## SrF2 (strontium difluoride) [Pnma], (001) surface, slab thickness = 7.4 Å
PBE0@PBE results
electron affinity: 0.7 eV

## B2Te5 [I4/m], (100) surface, 12.0 Å film
GGA-PBEsol results
electron affinity: 4.5 eV

## 14H-cadmium diiodide [P3m1], two-dimensional (2D) nanosheet, 3-layer-thick film
PBE+D3(BJ) results
electron affinity: 3.9 eV

## Cu4OS [P-43m], (110) surface, slab thickness = 6.4 Å
DFT-LDA results
electron affinity: 4.9 eV